DFT results

| crystal | case | theory | remark | shortest bond from adsorbate O to surface Rh [Å] | longest O-C bond length within the adsorbate [Å] | C-H bond length within the adsorbate [Å] | O-H bond length within the adsorbate [Å] |
|---|---|---|---|---|---|---|---|
| HCOOH adsorbed on Rh(111) precovered with 1.9 (Cp) per nm² | 1.57 nm² cell | rev-vdW-DF2 | an adsorbed state may be short-lived | 2.22 | 1.31 | 1.10 | 1.04 |